{"formula": "GdOs2Al2B", "sg": "P4/mmm", "case": "189Os Mössbauer spectrum", "xc": "r²SCAN", "Os Mössbauer isomer shift with respect to the ¹⁸⁹Ir source [mm/s]": 0.11, "quadrupolar coupling constant at the Os nucleus [mm/s]": -15.01, "Os-site Vzz [×10²¹ V/m²]": -21.1, "ηQ(Os)": 0.94}
{"formula": "monoclinic YP3O9", "sg": "Cc", "xc": "r²SCAN", "single-axis rms displacement u_rms (Y, 298 K) [angstrom]": 0.089, "single-axis rms displacement u_rms (P, 298 K) [angstrom]": 0.093, "single-axis rms displacement u_rms (O, 298 K) [angstrom]": 0.130}
{"formula": "Sr10MgRu4O20", "sg": "I4/m", "xc": "r2SCAN with spin–orbit coupling", "ruthenium orbital moment m_orb for S ∥ c [μ_B]": 0.016, "Ru orbital moment for magnetization along the a axis [μ_B]": 0.022}
{"formula": "tetragonal Y5Ni2Sb", "sg": "I4/mcm", "xc": "r²SCAN", "number of electrons per f.u. not assigned to any atom": 0.12}
{"formula": "monoclinic Ca2LaNbO6", "sg": "Pc", "case": "missing La atom", "xc": "HSE06", "(3+/2+) thermodynamic transition level above the valence band edge [eV]": 0.22, "(2+/+) thermodynamic transition level above the valence band edge [eV]": 0.96}
{"formula": "beta-Si3N4", "sg": "P6_3/m", "case": "Er-on-Si substitution, in the growth environment that most promotes this defect", "xc": "r2SCAN with HSE06 band edges", "defect formation energy with EF halfway between the VBM and CBM [eV]": 2.84}
{"formula": "Ba2NiPaS5", "sg": "Cmc21", "xc": "r²SCAN", "Néel point [K]": 28}
{"formula": "Y3Au2Zn4", "sg": "C2/m", "xc": "r²SCAN", "Au-site Vzz [×10²¹ V/m²]": 39.9, "ηQ(Au)": 0.01, "Au quadrupolar coupling magnitude [MHz]": 528, "highest-frequency Au NQR line [MHz]": 264}
{"formula": "Bi2Te3/MoSi2N4 van der Waals heterostructure", "xc": "r2SCAN+rVV10", "interfacial dipole step ΔV [eV]": 0.137}
{"formula": "RuP2(010) covered by Ba3SiO5(110)", "xc": "r2SCAN+rVV10", "work of separation (WoS) [J m⁻²]": 0.72, "interface dipole barrier [eV]": -4.52}
{"formula": "CaAu2Ga", "sg": "P63/mmc", "xc": "r²SCAN", "Au-site Vzz [×10²¹ V/m²]": 3.11, "ηQ(Au)": 0.00}
{"formula": "tetragonal MgNb2Co2", "sg": "P4/mbm", "xc": "r²SCAN", "average spin moment per Co atom including induced moments [μ_B]": 0.59}
{"formula": "tetragonal VFe2Ir", "sg": "P4/mmm", "case": "193Ir nuclear gamma resonance (NGR) spectrum", "xc": "r²SCAN", "nuclear quadrupole splitting of Ir [mm/s]": -1.39, "Ir-site Vzz [×10²¹ V/m²]": -9.04, "ηQ(Ir)": 0.00}
{"formula": "Sb2OTe2", "sg": "C2/m", "case": "Te vacancy, site 4i at 0.35 0 0.41", "xc": "HSE06", "remark": "further charges may be stable", "(2+/+) thermodynamic transition level above the valence band edge [eV]": 0.18, "(2+/+) thermodynamic transition level below the conduction band edge [eV]": 0.23}
{"formula": "monoclinic ZrTiO4", "sg": "P2/c", "case": "missing Zr atom", "xc": "HSE06", "(4+/3+) thermodynamic transition level above the valence band edge [eV]": 0.69, "(4+/3+) thermodynamic transition level below the conduction band edge [eV]": 4.05, "(3+/2+) thermodynamic transition level above the valence band edge [eV]": 0.86, "(3+/2+) thermodynamic transition level below the conduction band edge [eV]": 3.89, "(2+/0) thermodynamic transition level above the valence band edge [eV]": 1.16, "(2+/0) thermodynamic transition level below the conduction band edge [eV]": 3.58}
{"formula": "monoclinic Ca2Mn2Si2C", "sg": "C2/m", "xc": "r2SCAN with spin–orbit coupling", "magnetic anisotropy energy density [MJ/m³]": 0.027, "magnetic anisotropy energy (MAE) [meV per magnetic atom]": 0.010}
{"formula": "hexagonal W3MoSe8", "sg": "P-6m2", "xc": "r2SCAN with spin–orbit coupling", "remark": "The undoped crystal's own electrons and holes change the coefficient by 10 μV/K or more up to 10¹⁸ per cm³ at 900 K, and the second set's often at heavier doping and lower temperature too. Those values hang on the gap, and on giving electrons and holes the same relaxation time. r2SCAN usually makes a gap too narrow. HSE06 gives these bands a gap of 1.30 eV", "Seebeck tensor component Scc at 600 K without doping [uV/K]": -342, "Seebeck tensor component Scc at 900 K without doping [uV/K]": -168}
{"formula": "tetragonal GdOsIrSi2", "sg": "I-4m2", "xc": "r²SCAN", "Os quadrupolar coupling magnitude [MHz]": 128, "highest-frequency Os NQR line [MHz]": 64.0, "Ir-site Vzz [×10²¹ V/m²]": 11.4, "ηQ(Ir)": 0.00, "Ir quadrupolar coupling magnitude [MHz]": 225, "highest-frequency Ir NQR line [MHz]": 113}
{"formula": "AlInP2(100) [zincblende (110)] grown on PbBi2S4(001)", "xc": "r2SCAN+rVV10 with HSE06 band edges", "remark": "this method missed its lab check", "CBM of the film relative to the substrate [eV]": 0.96}
{"formula": "monoclinic MnAsF2", "sg": "P2_1/m", "xc": "r2SCAN+U+rVV10", "net spin moment [Bohr magnetons per atom]": 0.0}
{"formula": "β-Sn2P2O7", "sg": "P-1", "case": "electrons", "xc": "r2SCAN with spin–orbit coupling", "absolute Seebeck coefficient S(T = 900 K) at doping level N = 1e+21 cm⁻³ [uV/K]": -55}
{"formula": "half-Heusler LuPtBi", "xc": "PBE0", "E_form [eV/atom]": -1.2}
{"formula": "rhombohedral Sb2SiTe4", "sg": "R-3m", "case": "conduction electrons", "xc": "r2SCAN with spin–orbit coupling", "remark": "The undoped crystal's own electrons and holes change the coefficient by 10 μV/K or more up to 10¹⁹ per cm³ at 300 K, up to 10²⁰ at 600 K and up to 10²⁰ at 900 K, and the second set's often at heavier doping and lower temperature too. Those values, of which some even have their sign reversed, hang on the gap, and on giving electrons and holes the same relaxation time. r2SCAN usually makes a gap too narrow. HSE06 gives these bands a gap of 0.13 eV", "absolute Seebeck coefficient S(T = 600 K) at doping level N = 1e+19 cm⁻³ [uV/K]": -23}
{"formula": "hexagonal MoNiP2", "sg": "P6_3/mmc", "case": "conduction electrons", "xc": "r2SCAN with spin–orbit coupling", "remark": "The undoped crystal's own electrons and holes change the coefficient by 10 μV/K or more up to 10²¹ per cm³ at 300 K, up to 10²¹ at 600 K and up to 10²¹ at 900 K, and the second set's often at heavier doping and lower temperature too. Those values hang on the overlap, and on giving electrons and holes the same relaxation time. r2SCAN can close a real gap. HSE06 gives these bands no gap", "absolute Seebeck coefficient S(T = 900 K) at doping level N = 1e+18 cm⁻³ [uV/K]": -5, "absolute Seebeck coefficient S(T = 900 K) at doping level N = 1e+19 cm⁻³ [uV/K]": -5, "absolute Seebeck coefficient S(T = 900 K) at doping level N = 1e+21 cm⁻³ [uV/K]": -9}
{"formula": "wurtzite ZnO", "case": "Rh-on-Zn substitution, in the growth environment that most promotes this defect", "xc": "r2SCAN with HSE06 band edges", "charge-state +3 formation energy (EF at the VB maximum) [eV]": -0.66, "charge-state +2 formation energy (EF at the VB maximum) [eV]": -0.35}
{"formula": "tetragonal Sr2PdPt4Sb3", "sg": "P-4m2", "xc": "r²SCAN", "Pd-site Vzz [×10²¹ V/m²]": 0.54}
{"formula": "cubic Ba2TiSnO6", "sg": "Fm-3m", "case": "La-on-Ba substitution, in the growth environment that most promotes this defect", "xc": "r2SCAN with HSE06 band edges", "remark": "further charges may be stable", "defect formation energy with EF halfway between the VBM and CBM [eV]": -0.50}
{"formula": "tetragonal FeCo2AuN", "sg": "P4/mmm", "xc": "r2SCAN with spin–orbit coupling", "iron orbital moment m_orb for S ∥ c [μ_B]": 0.059, "cobalt orbital moment m_orb for S ∥ c [μ_B]": 0.031, "gold orbital moment m_orb for S ∥ c [μ_B]": 0.049, "Fe orbital moment for magnetization along the a axis [μ_B]": 0.043, "Co orbital moment for magnetization along the a axis [μ_B]": 0.055}
{"formula": "rhombohedral HgGa2Se2", "sg": "R-3m", "xc": "r2SCAN with spin–orbit coupling", "undoped conductivity σ along lattice vector a divided by scattering time τ at 600 K [×10¹⁸ per Ω m s]": 6.9e-06, "undoped conductivity σ along lattice vector c divided by scattering time τ at 600 K [×10¹⁸ per Ω m s]": 1.8e-05}
{"formula": "Zr2V3Fe", "sg": "R-3m", "xc": "r²SCAN", "average spin moment per V atom including induced moments [μ_B]": 0.66, "average spin moment per Fe atom including induced moments [μ_B]": 1.74}
{"formula": "HfZrO4", "sg": "P-1", "case": "antisite Hf on the Zr sublattice, in the growth environment that most promotes this defect", "xc": "r2SCAN with HSE06 band edges", "remark": "further charges may be stable", "charge-state 0 formation energy (EF at the VB maximum) [eV]": 0.00}
{"formula": "Tl(0001) on MgCO3(10−14) (calcite structure)", "xc": "r2SCAN+rVV10", "equilibrium interfacial distance d0 [angstrom]": 2.85}